Calculated properties

- Cu2ZnSnS4 (Pmn21): r2SCAN meta-GGA unit-cell edge length a 7.605 angstrom, b lattice parameter 6.614 angstrom, unit-cell parameter c 6.304 angstrom, density 4.602 g/cm³, mean nearest-neighbour distance 2.317 angstrom, average distance d_avg from Sn to the 4 nearest atoms 2.436 angstrom [measured: Cu2ZnSnS4 (kesterite, I-4): density = 4.56 g/cm³]
- RbMgBi (P4/nmm, tetragonal), Te_Bi center, 1 in 8: DFT (PBEsol) substitutional energy -0.3 eV